Calculated properties

crystal; space group; case; theory; remark; result
(101) surface of α-cristobalite SiO2 with 4.9 Q³ silanols/nm²; -; gain peak (mostly the Si-O stretch of O bonded to Mo and Si) in the infrared difference spectrum (after less before, reacting groups only, field normal to the surface, 20 cm-1 line width) of the step O-Mo(NMe2)3* → O-MoH(NMe2)2* + MeN=CH2 (earlier: Mo(NMe2)4 binds at O-H and loses NMe2 as HNMe2), 1.6 nm² cell; r2SCAN+rVV10; "not checked against measurements; the product may have lower forms"; height-matched single-line IR intensity gained per simulation cell 350 km/mol
Co(CO)4* → Co(CO)3* + CO* on the Co/Si-terminated CoSi(100) surface with 20.5 preadsorbed Co atoms/nm²; -; 1.17 nm² cell; RPBE//rev-vdW-DF2; the clean surface's value is doubtful; change in apparent activation energy relative to the clean surface, both measured from the gas phase -0.79 eV
monoclinic HfO2; P21/c; F on O's site next to Sc on Hf's site, in its lowest form at each charge; HSE06; not checked against measurements; "formation energy relative to the unstrained crystal at -1.5% hydrostatic volume strain, defect charge 0 3 meV; formation energy relative to the unstrained crystal at +1.5% hydrostatic volume strain, defect charge 0 -2 meV; ΔE_form (-2% biaxial strain, (001) plane, q = 0) -20 meV; ΔE_form (+2% biaxial strain, (001) plane, q = 0) -8 meV; change in defect formation energy at -1% strain under uniaxial stress along [100], charge state 0 8 meV; change in defect formation energy at +1% strain under uniaxial stress along [100], charge state 0 -10 meV"
diamond cubic Si; Fd-3m; Bi on Si's site next to C on Si's site, net spin 0 μB at charge +1 and 1 μB at charge 0; DD-r2SCAN + one-dimensional multiphonon theory with HSE06 coupling; "from an extrapolated curve; such values missed their lab check badly, and real capture can be far faster"; direct NMP electron capture cross section, 300 K, charge state +1 1.3e-14 cm²
Hf(CH3O)(MeCp)2(CH3)(NH3) adsorbed on Hf/N-terminated HfN(100); -; -; r2SCAN+rVV10//rev-vdW-DF2; the same calculation in rev-vdW-DF2 missed its lab check; ΔE_form, energy zero set by solid Hf and CH4, H2O, NH3 and H2 gases 8.84 eV
amorphous InGaZnO4 slab bearing 6.9 OH per square nanometer of surface; -; band of the O-H stretch of OH bonded to Ga (one mode per cell) at the reacting site after the step O-H* + O-AlMe2* → (O)2AlMe* + CH4 (earlier: AlMe3 monomer binds at O-H and loses Me as CH4), 1.2 nm² cell; PBEsol; "not checked against measurements; one small patch, and a learned potential made the glass; another conformer than in r2SCAN+rVV10; the product may have lower forms"; infrared intensity per cell for polarization perpendicular to the surface 11 km/mol
gaseous Zr(NH2)Cl3; -; -; ωB97X-D3(BJ); -; dipole moment μ 2.92 D
3C-SiC; F-43m; Fe on Si's site, 3C polytype, charge +2, spin 1, about Td symmetry, nucleus: Fe with 4 C at 1.91 Å, part of the defect and with the most spin; r2SCAN on HSE06 geometries; may be spin-contaminated; ∫(ρ↑ − ρ↓) dV over the atom's Voronoi cell 2.293 electrons
As vacancy near the interface of pseudomorphic In0.5Al0.5As on In0.5Ga0.5As(001); -; 9.5 Å into the In0.5Ga0.5As from interface 2, at a site bonded to 2 Ga + 2 In; r2SCAN; "one site in one model; the defect moves or rebonds away from this site; not converged with the cell's size; the same calculation in HSE06 missed its lab check"; effective correlation energy U (negative for negative-U behavior), charge state -2 -0.11 eV
reaction between adsorbed cyclo[C(CH(CH2)(CH3))CHCHC(CH3)CHCH] and adsorbed O that yields adsorbed cyclo[C(C(CH2)(CH3))CHCHC(CH3)CHCH] and OH on Ru(10-15); -; -; RPBE//rev-vdW-DF2; not checked against measurements; energy of reaction with all species adsorbed separately -0.11 eV
beta-Si3N4; -; vanadium replacing Si, charge -2, spin 3/2, about Cs symmetry, nucleus: Si with 4 N at 1.64 to 1.77 Å, 2.98 Å from the atom with the most spin; PBEsol on HSE06 geometries; -; ∫(ρ↑ − ρ↓) dV over the atom's Voronoi cell 0.008 electrons
monoclinic ZrO2; -; Ta–vacancy complex (TaZr–VO), charge +1, on the O site with 4 Zr at 2.15 to 2.27 Å, atom: O with 1 Ta at 1.94 Å and 2 Zr at 2.15 to 2.18 Å, 1.9 Å from the defect; PBEsol ΔSCF on r2SCAN geometries; such values missed their lab check; "oxygen 1s core-electron binding energy minus its value at the same site in the defect-free lattice 0.58 eV; O 1s core-level shift with respect to the site-averaged pristine bulk value 0.36 eV"
an extra Hf atom in amorphous Ni50Zr50; -; relaxed from the largest voids, mean over sites; RPBE on r2SCAN geometries; "not checked against measurements; a learned potential made the glass"; solution energy relative to bulk Hf 0.31 eV
bare In0.5Ga0.5As(110) surface; -; C atom (bonded to H and 2 C) of intact adsorbed hexafluoroacetylacetone (enol), coverage 0.69 per nm²; HSE06 ΔSCF on r2SCAN+rVV10 geometries; "its lab check passed, but had no case like this; the alloy is an ordered stand-in"; E_B(C 1s) (adsorbate-free surface E_vac = 0, calibrated to one experimental line) 289.20 eV
the reactant complex of the gas-phase abstraction Nb(CH3)3Cl2 + Cl → Nb(CH2)(CH3)2Cl2 + HCl; -; doublet; r2SCAN-D4//ωB97X-D3(BJ); not checked against measurements; enthalpy relative to the separated reactants at 298 K -54.1 kJ mol⁻¹
Si on Ga's site with added H near the interface of Si3N4 on the polar faces of GaN; -; 5.9 Å into the GaN from interface 1, the Ga face, (0001), of GaN against Si3N4; r2SCAN; "one site in one model; not checked against measurements"; binding energy (positive if bound) relative to interstitial H 4.9 Å into the GaN, Fermi level at the CBM of GaN 0.18 eV
bare Rh(111) surface; -; ordered monolayer of the carboxylic acid C5H10O2 (R-COOH → RCOO* + ½ H2, R = butyl); optB88-vdW on rev-vdW-DF2 geometries; "not checked against measurements; a small difference, which magnifies errors"; "ΔE_rxn per additional molecule for a coverage change from 4.02 to 4.60 nm⁻² (exothermic if negative) -1.6 eV; ΔE_rxn per additional molecule for a coverage change from 4.60 to 5.36 nm⁻² (exothermic if negative) -1.1 eV"
amorphous In-Ga-Zn oxide (In:Ga:Zn = 2:1:3); -; "O atom (of a hydroxyl; neighbours Zn at 2.00 Å (which has 4 O), Zn at 2.04 Å (4 O), In at 2.46 Å (6 O); H at 0.995 Å; 1.0 Å from the defect) at interstitial H (charge +1; as a hydroxyl; nearest metals Zn at 2.5 Å, Zn at 2.5 Å, Zn at 2.6 Å, In at 2.7 Å and In at 3.2 Å)"; HSE06 ΔSCF on r2SCAN geometries; "a learned potential made the glass; includes a lasting rearrangement of the glass; without the cell's charged background, about 0.2 eV higher per unit of positive charge"; ΔE_B(O 1s) with respect to the pristine-film O average 1.69 eV
SiO2/Si(001) under 1.5% biaxial tension; -; "Si atom (bonded to 3 Si at 2.37 to 2.48 Å; 2.1 Å from the defect's centre; 8.6 Å into the Si from the interface) at a Si vacancy (charge +1; spin moment 1 μB; 7.6 Å into the Si from the interface) in a stack"; r2SCAN ΔSCF on HSE06 geometries; "atoms' shifts narrowly missed their lab check; one small model of the interface; the mean of any spin-split line; the frozen core made Si's shifts 12% too large in test molecules"; Si 2p XPS chemical shift from the mean binding energy inside the defect-free silicon 0.42 eV
short-circuited LaNiO3(001)/wurtzite GaN(0001)/LaNiO3(001) capacitor with LaO-terminated electrodes; -; 8 cation planes thick, cubic perovskite LaNiO3 strained to fit the film, single domain; r2SCAN+rVV10; "the same calculation in HSE06 missed its lab check; an electrode reconstructed; an interface reacted; in GaN, electron barriers came out too high and hole barriers too low"; "conduction-band offset from the electrode Fermi level (P away from the interface) 1.51 eV; electron injection barrier at the electrode to which the polarization points 0.60 eV; E_F − E_V at the interface that the polarisation points away from 0.82 eV; hole Schottky barrier height with polarization pointing toward the interface 1.74 eV"
reaction Ti(N(CH3)2)2Cl2(g) + 4 Si2H6(g) → TiSi2(s) + 2 CH3NCH2(g) + 2 SiH3Cl(g) + 2 H2(g) + 4 SiH4(g); -; -; optB88-vdW//rev-vdW-DF2; this method missed its lab check, putting depositions too far uphill; "reaction energy (electronic) 2.57 eV; reaction free energy at 200 °C with each gas at 1 bar -0.60 eV; reaction free energy at 300 °C with each gas at 1 bar -1.15 eV; reaction free energy at 400 °C with each gas at 1 bar -1.71 eV"
W(CO)6 adsorbed on GaN(0001) with OH on 3/4 of the top Ga atoms and H2O on the remaining 1/4; -; coverage 0.95 per nm², intact; r2SCAN+rVV10; "not checked against measurements; the slab has an unscreened polarization field; the surface is metastable, as it has a lower form"; adsorption energy E_ads (negative = exothermic) -0.44 eV
Ca+Sn co-substituted rocksalt AlN (cation-site fractions: 12.5% Ca, 12.5% Sn); -; stress-free, one quasi-random Al36Ca6Sn6N48 cell; r2SCAN; not checked against measurements; a 4.245 Å
amorphous In-Ga-Zn oxide (In:Ga:Zn = 2:3:1); -; "In atom (bonded to 5 O; 2.74 Å from the defect) at an O vacancy holding two H (charge +2; as one H on metal and a hydroxyl; the missing O was bonded to 2 In and 2 Ga; nearest metals Ga at 1.9 Å, Ga at 2.4 Å, In at 2.5 Å, In at 3.0 Å and In at 3.4 Å)"; r2SCAN; "not checked against measurements; a learned potential made the glass; without the cell's charged background, about 0.2 eV higher per unit of positive charge; with the core hole its sign may differ"; "In 1s XPS binding energy shift (initial-state approximation) referenced to the mean of all In sites in the defect-free film 0.20 eV; In 1s BE shift (initial state only, same atom, defective minus pristine) 0.52 eV"